Calculations on Na<sub>2</sub>TiF<sub>6</sub> (P-31m, trigonal) with r²SCAN yield a volumetric mass density of 3.011 g/cc, a mean nearest-neighbour distance of 1.968 Å, a unit cell dimension a of 5.353 Å, a c lattice constant of 4.619 Å and an average bond length from Na to its 6 closest atoms of 2.282 Å. When Na2TiF6 (hexagonal, P-3m1) is measured, the density is 2.78 g/cm³.
Calculations on Zr<sub>3</sub>Au<sub>2</sub>Cd (P4/mmm, tetragonal) with PBEsol yield an electron-phonon resistivity at 300 K of 24 μΩ·cm.
Calculations on Zn<sub>2</sub>AlBiO<sub>6</sub> (R3, rhombohedral) ((11-20) in-plane biaxial strain of -2%) with r²SCAN yield a computed energy gap of 1.4 eV.
With PET-MAD-S 1.6 (machine-learned potential), we obtain for ε-FeSi (P213) a wavenumber of the lowest-lying optical phonon at the Brillouin zone centre (negative if imaginary) of 207.1 cm⁻¹, a direction-averaged lattice contribution to the thermal conductivity at 300 K of 16.65 W/m-K and an isotopically pure lattice thermal conductivity κ<sub>pure</sub> at 300 K, averaged over x, y and z of 16.91 W/m-K. As measured, it has a thermal conductivity of 10.1 W/(m K) (293 K).
With r2SCAN+D4, we obtain for Mg<sub>3</sub>Te<sub>2</sub>S (Cc, monoclinic) (remark: doubtful: it includes the strain energy of another functional's geometry) a ΔE<sub>mix</sub> vs. F-43m MgTe and F-43m MgS of 25.30 meV/atom.
With PBEsol, we obtain for tetragonal PbTiO3 (P4mm) a computed energy gap of 1.7 eV.
With LDA, we obtain for InAlSSe (Pm, monoclinic) (remark: doubtful: it includes the strain energy of another functional's geometry) a formation energy from the elements of -0.7 eV per atom.
Calculations on Al<sub>3</sub>BN<sub>2</sub>P<sub>2</sub> (P-4m2, tetragonal) with MACE-MPA-0 (machine-learned potential) yield a bulk elastic modulus of 126 GPa.
With optB88-vdW, we obtain for Y<sub>2</sub>ScAl<sub>6</sub> (P6/mmm, hexagonal) an average volume per atom of 20 Å³/atom.
With PBEsol, we obtain for TiCuZnAl (F-43m, cubic) (remark: doubtful: two programs disagree under PBEsol) an electron-phonon interaction constant lambda of 0.279.
Calculations on Sc<sub>2</sub>PbHfO<sub>6</sub> (R3, rhombohedral) with r²SCAN yield an average volume per atom of 13 Å³/atom.
With PBEsol, we obtain for Ca2Co3Au (R-3m) (-1% biaxial strain in the (10-10) plane) an average volume per atom of 16 Å³/atom.
With r²SCAN, we obtain for MoWB (Cmcm, orthorhombic) (cell parameters taken from NbWB) a DOS within ~0.2 eV of E<sub>F</sub> of 0.404 states/eV per atom and a bulk resistivity × MFP, directional mean of 10.93 10⁻¹⁶ Ω m².
Calculations on Ti2Sn (P63/mmc) with PET-OMAD-S (machine-learned potential) (remark: without LO-TO splitting) yield a highest-frequency Γ mode without LO–TO splitting of 290 cm⁻¹.
Calculations on TiGe2 (I4/mmm) with r²SCAN (remark: without LO-TO splitting) yield a highest-frequency Γ mode without LO–TO splitting of 199 cm⁻¹.
Calculations on TaTe<sub>2</sub> (R3m, rhombohedral) with rVV10 yield a DOS within ~0.2 eV of E<sub>F</sub> of 0.941 states/eV per atom and a ⟨v<sub>F</sub>⟩ of 2.558 10⁵ m/s.
Calculations on MgRhZnGa (F-43m, cubic) with HSE12s yield a DOS within ~0.2 eV of E<sub>F</sub> of 0.303 states/eV per atom, a ⟨v<sub>F</sub>⟩ of 10.33 10⁵ m/s, an elastic stiffness constant C<sub>11</sub> of 115.5 GPa, an elastic stiffness constant C<sub>12</sub> of 119.7 GPa and an elastic stiffness constant C<sub>44</sub> of 71.13 GPa.
Calculations on SrRhGa3 (I4mm) with HSE06 yield a computed energy gap of 0.0 eV.
Calculations on SrCa<sub>3</sub>S<sub>4</sub> (R-3m, rhombohedral) with SevenNet-0 (machine-learned potential) yield a formation energy from the elements of -2.1 eV per atom.
With PET-OMat-S (machine-learned potential), we obtain for Al4P2AsSb (P3m1) a formation energy from the elements of -0.4 eV per atom.
Calculations on LaZr<sub>2</sub>Ni (P4/mmm, tetragonal) with r2SCAN+rVV10 yield a DOS within ~0.2 eV of E<sub>F</sub> of 1.163 states/eV per atom and a ⟨v<sub>F</sub>⟩ of 2.689 10⁵ m/s.
Calculations on Ba<sub>2</sub>SrY (Pmmm, orthorhombic) with PET-MAD-S 1.6 (machine-learned potential) yield a formation energy from the elements of 0.2 eV per atom.
Calculations on cristobalite-type BAsO4 (I-4) (+2.4% biaxial strain in the (110) plane) with PBEsol yield an energy relative to the unstrained structure of 4.383 meV/atom and an average in-plane normal stress (+ tensile, − compressive) of 2.827 GPa.
Calculations on ZnInAsTe (R3m) with HSE06 yield a unit cell dimension a of 7.503 Å, a b of 4.332 Å, a c lattice constant of 7.519 Å, a volumetric mass density of 5.516 g/cc, a mean nearest-neighbour distance of 2.554 Å and an average bond length from As to its 4 closest atoms of 2.589 Å.
Calculations on MgMoRh2 (Cmmm) with SevenNet-l3i5 (machine-learned potential) yield an average volume per atom of 15 Å³/atom.
Calculations on AuCu (Pm-3m) with HSE06 yield a DOS within ~0.2 eV of E<sub>F</sub> of 0.230 states/eV per atom.
Calculations on PF<sub>3</sub> (Ama2, orthorhombic) (at 1.5 GPa) with r2SCAN+D3(BJ) (remark: without LO-TO splitting) yield a highest-frequency Γ mode without LO–TO splitting of 845 cm⁻¹.
With HSE06, we obtain for Cd<sub>2</sub>MnTe<sub>3</sub> (P6<sub>3</sub>mc, hexagonal) (remark: not the ground state) a hole eff. mass (directional harmonic avg.) of 0.285 mₑ and a largest atomic spin magnetic moment of 4.684 μB.
Calculations on SrCaHg<sub>4</sub> (Cm, monoclinic) with HSE06 yield a computed energy gap of 0.0 eV.
Calculations on In<sub>3</sub>Al<sub>2</sub>AsSb<sub>4</sub> (R3m, rhombohedral) with HSE06 yield an average volume per atom of 31 Å³/atom.
With r²SCAN, we obtain for BiAlS<sub>3</sub> (P2<sub>1</sub>/m, monoclinic) a formation energy from the elements of -0.8 eV per atom.
Calculations on TaRhCo (P6<sub>3</sub>/mmc, hexagonal) ((0001) in-plane biaxial strain of -1.5%) with PBEsol yield a DOS within ~0.2 eV of E<sub>F</sub> of 0.877 states/eV per atom, an energy relative to the unstrained structure of 11.25 meV/atom and an average in-plane normal stress (+ tensile, − compressive) of -9.239 GPa.